Calculated properties

With r2SCAN+U+rVV10, we obtain for MnCaBr₄ in C2/m a maximum local spin magnetic moment μ_spin within a sphere of 4.57 μ_B. Calculations on CuAg₂TlF₆ in P-1 with r2SCAN+U yield a maximum local spin magnetic moment μ_spin within a sphere of 0.78 μ_B.